Q: What does v2-sregTM give for FeSnPb [Ima2, no. 46] (fixed RuSnPb cell)?
A: The net spin moment is 0.67 μB per atom.

Task: estimate the evGW@r2SCAN result for PbSn2Te3 [P-3m1, no. 164].
Answer: calculated band gap 0.47 eV

Q: What does optB86b-vdW give for Mg3HfTi2Pd6 [Cmmm, no. 65]?
A: The electronic density of states near the Fermi level (within about 0.4 eV) is 0.861 states/eV per atom.

Task: estimate the OFR2 result for Sr2Ni4Mg3Zn3 [P2/m, no. 10].
Answer: electronic density of states near the Fermi level (within about 0.4 eV) 0.523 states/eV per atom and ΔE relative to the Cmmm configuration -19.70 meV atom⁻¹